SCAN+rVV10 predicts that the (010) surface plane of Hf2CuGe (space group P21/m) (5.6 Å slab) has a vacuum work function of 3.97 eV.
MACE-MPA-0 (machine-learned potential) predicts that Re_{Mg} in alpha-magnesium sesquicarbide (site fraction 1/16) has an energy of substitution of 1.79 eV.
r2SCAN gives Y substituting for La in La2PdCu3As4 (space group P-4m2) (1 in 8) an energy of substitution of 0.76 eV.
DD-RSH-CAM gives Sc2In3GaN6 (space group P3m1) a calculated width of the largest electronic gap close to EF of 2.429 eV and a calculated HOMO-LUMO gap of 2.429 eV.
PET-OMat-S (machine-learned potential) gives Au_{Pt} in Rb3PtH5 (space group P4/mbm) (site fraction 1/4) an energy of substitution of 1.39 eV.
r2SCAN+SOC predicts that the (110) surface of Y2AuAg3 (space group P4mm) (7.8 Å film) has a vacuum work function of 3.60 eV.
r2SCAN predicts that the (010) surface plane of Y2Rh2In (space group Immm) (8.7 Å slab) has an average nearest-neighbor distance of 2.714 Å, a slab thickness d between the centres of the outermost atoms of 7.987 Å and a minimum atomic pair distance r_min of 2.472 Å.
PBEsol gives the (10-10) surface plane of NbTi2C3 (space group P-3m1) (5.3 Å slab) an electronic density of states near the Fermi level (within about 0.2 eV) of 0.353 states/eV per atom.
SCAN+rVV10 predicts that V_{O}[0] (site 3 of 4) in Hf2TaNbO8 (space group Cmm2) (pure-element reservoirs, 24-atom supercell) (remark: doubtful: it includes the strain energy of another functional's geometry) has an E_f of 6.58 eV.
PBEsol predicts that the (10-10) surface of La2Ir (space group P-3m1) (3.6 Å film) has an electronic density of states near the Fermi level (within about 0.2 eV) of 1.783 states/eV per atom.
rVV10 gives UCoGe (space group Pnma) (remark: doubtful: it includes the strain energy of another functional's geometry) an enthalpy of formation of -0.34 eV per atom.
PBEsol gives V3Fe2 (space group P4/mmm) an electronic density of states near the Fermi level (within about 0.2 eV) of 1.212 states/eV per atom, a G_Hill of 67.90 GPa, an aggregate Young's modulus Y (VRH) of 185.6 GPa, an elastic tensor component C11 of 315.5 GPa, an elastic tensor component C12 of 206.3 GPa and an elastic tensor component C13 of 177.8 GPa.
r2SCAN gives HfSnS2Se2 (space group C2) a lattice parameter a of 13.05 Å, a lattice constant b of 7.494 Å and a lattice parameter c of 7.438 Å.
PBEsol predicts that Ca4CdAu3Zn8 (space group Cm) has a D_calc of 7.474 g/cm³, an average nearest-neighbor distance of 2.693 Å, a lattice parameter a of 9.079 Å, a lattice constant b of 13.49 Å, a lattice parameter c of 5.515 Å and a β (conventional cell) of 114.2 °.
r2SCAN gives V_{Sr}[0] in SrMgPt2Si2 (space group P-3m1) (54-atom host supercell) an electronic density of states near the Fermi level (within about 0.4 eV) of 0.379 states/eV per atom.
r2SCAN gives a neutral Si vacancy (site 6 of 11) in Si11C3 (space group Cm) (42-atom cell) (remark: doubtful: a label or description may not fit the structure that was computed) an electronic density of states near the Fermi level (within about 0.4 eV) of 0.127 states/eV per atom.
r2SCAN predicts that the (110) surface of MnCu2Al Heusler alloy (space group Fm-3m) (4.1 Å film) (remark: doubtful) has a degree of spin polarisation around EF of -16.18 %.
r2SCAN predicts that V_{Sc}[0] in Sc2Ga2GeO8 (space group C2/m) (26-atom host supercell) has a cell spin magnetic moment of 3 μ_B and a maximum local spin moment of 0.796 μ_B.
SCAN predicts that Ru3Rh (space group P-6m2) has an electronic density of states near the Fermi level (within about 0.4 eV) of 0.839 states/eV per atom.
MACE-MPA-0 (machine-learned potential) gives V_{Al}[0] in lithium aluminate (LiAlO2) (space group I41/amd) (pure-element reservoirs, 40-atom supercell) an E_f of 11.66 eV.
MS-B86bl gives Mg6Ag5Sn (space group C2/m) an electronic density of states near the Fermi level (within about 0.4 eV) of 0.281 states/eV per atom.
PBEsol predicts that Sr2ScCuO6 (space group Fm-3m) has an electronic density of states near the Fermi level (within about 0.4 eV) of 0.532 states/eV per atom, a G_Hill of 66.26 GPa, an aggregate Young's modulus Y (VRH) of 172.1 GPa, an elastic tensor component C11 of 248.3 GPa, an elastic tensor component C12 of 89.17 GPa and an elastic tensor component C44 of 58.62 GPa.
HSE06 gives the (100) surface plane of ScNbCo2Sb2 (space group Pmn21) (10.5 Å slab) an average nearest-neighbor distance of 2.454 Å, a slab thickness d between the centres of the outermost atoms of 8.752 Å and a minimum atomic pair distance r_min of 2.313 Å.
HSE06 gives Zn_{Hg} (site 1 of 3) in Cd5Hg3Te8 (space group Cm) (site fraction 1/6) a calculated width of the largest electronic gap close to EF of 0.866 eV and a calculated HOMO-LUMO gap of 0.866 eV.